r2SCAN+rVV10 run on otherwise H-saturated Ge(001)(2×1), reaction SiH2(g) → SiH2* (addition to dangling bonds; the Si atom bridges the two sites) at the two atoms of one dimer (bare Ge and bare Ge), 2.56 nm² cell (remark: this method missed its lab check on barriers; no saddle was found) finished: activation energy from the start of the reaction path = 0.00 eV
rev-vdW-DF2//r2SCAN+rVV10 run on a-HfO2 (6.7 OH/nm²), reaction C11H19O2* + H* → Hthd at a full inhibitor layer of 2,2,6,6-tetramethyl-3,5-heptanedione (enol) (bound by Hthd + OH* → C11H19O2* + H2O; 1.7 per nm²), 1.19 nm² cell (remark: r2SCAN+rVV10 missed its lab check on layers' densities and losses; one patch of a glass that a learned potential made) finished: energy barrier = 1.21 eV, reaction energy before product desorption = 0.98 eV, overall reaction energy to the desorbed, non-interacting products = 1.81 eV, energy cost of desorbing the volatile by-product = 0.83 eV
rev-vdW-DF2//r2SCAN+rVV10 run on otherwise clean Si(001)-(2×1) with one subsurface Ge atom directly below the reaction site, reaction H* + H* → H2(g) (recombinative desorption) at the two atoms of one dimer (Si-H and Si-H), 2.36 nm² cell (remark: r2SCAN+rVV10 missed its lab check on barriers) finished: energy barrier = 2.32 eV, reverse activation barrier measured from the adsorbed final state = 0.58 eV
r2SCAN+rVV10 run on amorphous TiO2 with 4.1 OH per nm², reaction O-H* + Mo(MeCp)(CO)2(NO) → O-Mo(CO)2(NO)* + MeCpH (Mo(MeCp)(CO)2(NO) = dicarbonyl(methylcyclopentadienyl)(nitrosyl)molybdenum), 1.46 nm² cell (remark: this method missed its lab check on barriers; one patch of a glass that a learned potential made) finished: activation barrier from the adsorbed state = 1.09 eV, E_TS relative to the separated reactants = 0.08 eV
r2SCAN+rVV10 run on hydroxylated hexagonal La2O3(0001), with 10.0 OH per nm², etch step *La + *OH + HBr(g) → *La-Br + H2O(g) (HBr turning OH into H2O), 1.20 nm² cell (remark: not checked against measurements; a higher saddle may lie on the way; a lower path may exist; the saddle covers only a later part of the step; the saddle may be that of another motion; the surface has many forms, and lower ones may exist; the surface is metastable, as it has a lower form) finished: activation energy from the initial state = 0.76 eV, transition state energy with respect to the separated reactants = -1.51 eV
r2SCAN+rVV10 run on mono-H-terminated Si(111), one H per top-layer Si, etch step (*Si)2SiF2 → the surface without it + SiF2(g) (SiF2 leaving; once the site has reacted with 1 HF), 1.15 nm² cell (remark: this method missed its lab check on barriers; no saddle was found) finished: reaction barrier = 3.26 eV
rev-vdW-DF2//r2SCAN+rVV10 run on β-Si3N4(0001) terminated with 6.0 NH2/nm² and 6.0 NH/nm², etch step (*N)2(*NH)Si(NH2) + H2O(g) → (*N)2(*NH)Si(OH) + NH3(g) (H2O replacing NH2), 1.50 nm² cell (remark: r2SCAN+rVV10 missed its lab check on barriers) finished: activation energy from the adsorbed state = 1.52 eV, transition state energy with respect to the separated reactants = 1.12 eV, reverse reaction barrier with the products still adsorbed = 2.02 eV
rev-vdW-DF2//r2SCAN+rVV10 run on amorphous SiO2 with 4.1 Si-CH3 per nm², etch step (*O)3Si(CH3) + HCl(g) → (*O)2SiCl(CH3) + *OH (HCl breaking the Si-O back bond), at the Si that starts bonded to O at 1.62, O at 1.64, O at 1.67 and C at 1.85 Å, whose 1.62 Å bond breaks, 1.45 nm² cell (remark: r2SCAN+rVV10 missed its lab check on barriers; a higher saddle may lie on the way; may include the release of crowding strain; one patch of a glass that a learned potential made; one site of one small amorphous model; the saddle covers only part of the step) finished: activation energy from the adsorbed state = 1.12 eV, TS energy relative to isolated reactants = 0.81 eV, reverse activation barrier = 0.26 eV
r2SCAN+rVV10 run on bare Mo(110), reaction NMe2* → NMe* + CH3* (ligand's decomposition on a metal; following HNMe2 → NMe2* + H), 1.12 nm² cell finished: energy barrier = 1.35 eV, barrier for the reverse reaction = 2.86 eV
r2SCAN+rVV10 run on W (110), bare, reaction BuNH2 → C4H10N* + H* (by N-H scission; BuNH2 = butylamine), 1.13 nm² cell (remark: this method missed its lab check on barriers) finished: activation barrier from the adsorbed state = 0.95 eV, E_TS relative to the separated reactants = -0.85 eV
rev-vdW-DF2//r2SCAN+rVV10 run on Au(111) with a terrace Cl coverage of 3.4 nm⁻², etch step *AuCl2 + *Cl → AuCl3(g) (the Au is an adatom, and takes Cl from the terrace), 1.16 nm² cell (remark: not checked against measurements; the saddle may be that of another motion) finished: activation energy from the initial state = 0.97 eV, reverse reaction barrier with the products still adsorbed = 0.05 eV, max_(i<j) (E_j − E_i) along the reaction path, including desorption = 3.34 eV
ωB97M-V//r2SCAN+rVV10 run on GaN(0001) 2×2 (N adatoms, H-covered), reaction H* + H* → H2(g) (recombinative desorption) at an adatom and the nearest rest atom (N-H and Ga-H), 1.05 nm² cell (remark: r2SCAN+rVV10 missed its lab check on barriers) finished: energy barrier = 3.44 eV, reverse activation barrier measured from the adsorbed final state = 0.43 eV